Computed values

[r²SCAN] SrCaYBiO6 (P-1): hole effective mass m_h* at 19° to the [1−10] axis = 2.5 m₀, hole effective mass at 19° from the c* axis = 4.0 m₀, hole effective mass m_h* at 3° to the [110] axis = 15 m₀
[r²SCAN] Y2NiRu (P4/mmm): formation enthalpy = -0.35 eV per atom
[r²SCAN+U+rVV10] MnThI6 (P-31m): magnetic moment = 0.00 μ_B/atom
[r²SCAN+rVV10] LiRuCl6 (C2/m): average volume per atom = 22.5 Å^3/atom
[r²SCAN+rVV10] CsK2TcBr8 (P2/m): separation of the two highest valence bands in the VBM spin channel = 0.66 eV
[HSE] Sr6Y2Al4O15 (C2): calculated E_g (direct) = 5.81 eV, calculated E_g (with SOC) = 5.72 eV
[r²SCAN] LaYPd5Ga2 (P4/mmm): mean Bader basin volume V_Bader of La = 18.6 Å^3, mean Bader basin volume V_Bader of Y = 16.1 Å^3, mean Bader basin volume V_Bader of Pd = 19.8 Å^3, mean Bader basin volume V_Bader of Ga = 16.3 Å^3
[r²SCAN] Sr2Ir3CuSb4 (P-4m2): absorptive part of the interband relative permittivity at 3 eV = 6.8, absorptive part of the interband relative permittivity at 5 eV = 8.3
[r²SCAN] Ca8Pd2Sn (C2/m): stiffness matrix element C46 = 0.2 GPa
[r²SCAN+rVV10] C18H32O22Y2 (P-1): effective electron mass at 22° to the [1−10] direction = 2.8 m₀, effective electron mass at 21° to the [110] direction = 13 m₀
[r²SCAN] CaTaSbO6 (P-31c): B/G ratio = 2.05, speed of sound (longitudinal) = 5.47 km s⁻¹, sound velocity v_T (shear mode) = 2.97 km s⁻¹, Debye-averaged speed of sound = 3.32 km s⁻¹, T_D = 416 K, minimum lattice thermal conductivity = 1.1 W/m·K
[r²SCAN+rVV10] K2Pu2ZrSe6 (C2/m): occupation n_3p per K atom = 6.0, VBM-referenced center of mass of the occupied K 3p partial DOS = -14.33 eV, occupation n_6d per Pu atom = 2.0, occupation n_5f per Pu atom = 5.3, VBM-referenced center of mass of the occupied Pu 5f partial DOS = -0.88 eV, occupation n_4d per Zr atom = 2.6